Computed values

- tetragonal ordered Hg0.8Cd0.2Te0.2Se0.8(001) surface (I-4m2): r2SCAN+rVV10 E_surf 0.24 J/m^2
- orthorhombic Y2SbS (Pnma), face: (1 1 1): DFT (r2SCAN) E_surf of the energetically most favourable (111) termination 0.88 J/m^2, electron work function ϕ of the (111) facet in its energetically favoured termination 3.79 eV
- triclinic Hf11N12 (P-1): DFT (r2SCAN) surface energy γ of the lowest-energy face in its most stable termination at the nitrogen-rich limit 1.47 J/m^2, work function of the most stable termination of the lowest-energy surface in the N-rich limit 2.22 eV
- Sr2InReO6 (P21/c): DFT (r2SCAN) density ρ 7.20 g/cm3, E_hull (compound itself excluded from the hull) 37 meV atom⁻¹, E_coh per atom 5.45 eV atom⁻¹
- monoclinic Ag2TeO3 (P21/c): hybrid DFT (HSE06) computed Eg 3.12 eV
- rhombohedral Sr8Ca18MgO27 (R-3m): DFT (r2SCAN) magnetic moment 0.00 μ_B/atom
- monoclinic Ag2CdGeTe2Se2(201) surface (C2): r2SCAN+rVV10 E_surf 0.42 J/m^2
- Y2Hf2N3 (R-3m), no spin: DFT (r2SCAN) computed Eg 0.00 eV